Q: What does ωB97X-D3(BJ) give for the gas-phase abstraction Ir(acac)3 + CH3 → Ir(CH3C(O)CHC(CH2)O)(acac)2 + CH4 (acac: acetylacetonate)?
A: The C–H interatomic distance for the bond that reacts in the first reactant is 1.10 angstrom, the Mayer bond order (MBO) of the reactive C–H bond in the first reactant is 0.96, the q_Hirshfeld(Ir) in the first reactant is 0.36 e and the Hirshfeld charge of the reaction-site C atom in the first reactant is -0.11 e.

Q: What does ωB97X-D3(BJ) give for the transition state of the gas-phase abstraction Ru(cymene)(chd) + CH3 → Ru(cyclo[C(CH(CH2)(CH3))CHCHC(CH3)CHCH])(chd) + CH4 (doublet path; chd: 1,3-cyclohexadiene, cymene: p-cymene)?
A: The breaking C–H bond length is 1.32 angstrom, the bond order (Mayer) of the C–H bond undergoing cleavage is 0.53, the C···H separation in the nascent bond is 1.37 angstrom and the Mayer bond order of the developing carbon–hydrogen bond is 0.54.

Task: estimate the ωB97X-D3(BJ) result for the reactant complex of the gas-phase abstraction Ru(cymene)(tmm) + CH3 → Ru(cyclo[C(CH(CH3)2)CHCHC(CH2)CHCH])(tmm) + CH4 (doublet; cymene: p-cymene, tmm: trimethylenemethane).
Answer: scissile C–H bond distance 1.10 angstrom, Mayer bond order of the reaction's scissile C–H bond 0.96, C–H separation for the bond created by the reaction 4.53 angstrom and carbon-hydrogen bond order from Mayer analysis for the bond that the reaction forms 0.00

Q: What does ωB97X-D3(BJ) give for the reactant complex of the gas-phase abstraction Ru(CH2CHCH2)2(cod) + H → Ru(cyclo[CH2CH2CHCHCH2CHCHCH])(CH2CHCH2)2 + H2 (doublet; cod: 1,5-cyclooctadiene)?
A: The scissile C–H bond distance is 1.10 angstrom, the Mayer bond order of the reaction's scissile C–H bond is 0.94, the hydrogen–hydrogen distance for the bond formed by the reaction is 2.44 angstrom and the H–H Mayer bond order (bond formed in the reaction) is 0.00.

Q: What does ωB97X-D3(BJ) give for the transition state of the gas-phase abstraction Rh(EtCp)(chd) + OH → Rh(cyclo[C(CHCH3)CHCHCHCH])(chd) + H2O (doublet path; chd: 1,3-cyclohexadiene)?
A: The breaking C–H bond length is 1.15 angstrom, the bond order (Mayer) of the C–H bond undergoing cleavage is 0.78, the O···H separation in the nascent bond is 1.53 angstrom and the Mayer bond order of the developing oxygen–hydrogen bond is 0.23.

Task: estimate the ωB97X-D3(BJ) result for the gas-phase abstraction Ti(CH3CH(CH3)O)4 + CH3 → Ti(CH3CH(CH2)O)(CH3CH(CH3)O)3 + CH4.
Answer: C–H interatomic distance for the bond that reacts in the first reactant 1.10 angstrom, Mayer bond order (MBO) of the reactive C–H bond in the first reactant 0.96, q_Hirshfeld(Ti) in the first reactant 0.60 e and Hirshfeld charge of the reaction-site C atom in the first reactant -0.12 e

Q: What does ωB97X-D3(BJ) give for the gas-phase abstraction Sc(Me-amd)Cp2 + CH3 → Sc(CH3NC(CH3)NCH2)Cp2 + CH4 (Me-amd: N,N'-dimethylacetamidinate)?
A: The C–H interatomic distance for the bond that reacts in the first reactant is 1.11 angstrom, the Mayer bond order (MBO) of the reactive C–H bond in the first reactant is 0.94, the q_Hirshfeld(Sc) in the first reactant is 0.42 e and the Hirshfeld charge of the reaction-site C atom in the first reactant is -0.06 e.

Task: estimate the ωB97X-D3(BJ) result for the reactant complex of the gas-phase abstraction Ni(dmap)2 + CH3 → Ni(CH3N(CH2)CH2CH(CH3)O)(dmap) + CH4 (doublet; dmap: 1-dimethylamino-2-propoxide).
Answer: scissile C–H bond distance 1.10 angstrom, Mayer bond order of the reaction's scissile C–H bond 0.95, C–H separation for the bond created by the reaction 2.79 angstrom and carbon-hydrogen bond order from Mayer analysis for the bond that the reaction forms 0.02

Task: estimate the ωB97X-D3(BJ) result for the transition state of the gas-phase abstraction Ru(cymene)(tmm) + F → Ru(cyclo[C(C(CH3)2)CHCHC(CH3)CHCH])(tmm) + HF (doublet path; cymene: p-cymene, tmm: trimethylenemethane).
Answer: breaking C–H bond length 1.34 angstrom, bond order (Mayer) of the C–H bond undergoing cleavage 0.47, F···H separation in the nascent bond 1.20 angstrom and Mayer bond order of the developing fluorine–hydrogen bond 0.42

Q: What does ωB97X-D3(BJ) give for the gas-phase abstraction Ti(CH3)2Cp2 + NH2 → Ti(CH2)(CH3)Cp2 + NH3?
A: The C–H interatomic distance for the bond that reacts in the first reactant is 1.10 angstrom, the Mayer bond order (MBO) of the reactive C–H bond in the first reactant is 0.91, the q_Hirshfeld(Ti) in the first reactant is 0.34 e and the Hirshfeld charge of the reaction-site C atom in the first reactant is -0.28 e.

Task: estimate the ωB97X-D3(BJ) result for the transition state of the gas-phase abstraction Cu(Me-amd) + NH2 → Cu(CH3NC(CH3)NCH2) + NH3 (doublet path; Me-amd: N,N'-dimethylacetamidinate).
Answer: breaking C–H bond length 1.26 angstrom, bond order (Mayer) of the C–H bond undergoing cleavage 0.64, N···H separation in the nascent bond 1.59 angstrom and Mayer bond order of the developing nitrogen–hydrogen bond 0.29

Q: What does ωB97X-D3(BJ) give for the transition state of the gas-phase abstraction Ru(CH2CHCH2)2(cod) + OH → Ru(cyclo[CH2CH2CHCHCH2CHCHCH])(CH2CHCH2)2 + H2O (doublet path; cod: 1,5-cyclooctadiene)?
A: The breaking C–H bond length is 1.14 angstrom, the bond order (Mayer) of the C–H bond undergoing cleavage is 0.83, the O···H separation in the nascent bond is 1.63 angstrom and the Mayer bond order of the developing oxygen–hydrogen bond is 0.17.

Q: What does ωB97X-D3(BJ) give for the gas-phase abstraction Ti(CH3)2Cp2 + CH3 → Ti(CH2)(CH3)Cp2 + CH4?
A: The C–H interatomic distance for the bond that reacts in the first reactant is 1.10 angstrom, the Mayer bond order (MBO) of the reactive C–H bond in the first reactant is 0.91, the q_Hirshfeld(Ti) in the first reactant is 0.34 e and the Hirshfeld charge of the reaction-site C atom in the first reactant is -0.28 e.

Task: estimate the ωB97X-D3(BJ) result for the gas-phase abstraction Ru(acac)3 + H → Ru(CH3C(O)CHC(CH2)O)(acac)2 + H2 (acac: acetylacetonate).
Answer: C–H interatomic distance for the bond that reacts in the first reactant 1.10 angstrom, Mayer bond order (MBO) of the reactive C–H bond in the first reactant 0.96, q_Hirshfeld(Ru) in the first reactant 0.57 e and Hirshfeld charge of the reaction-site C atom in the first reactant -0.11 e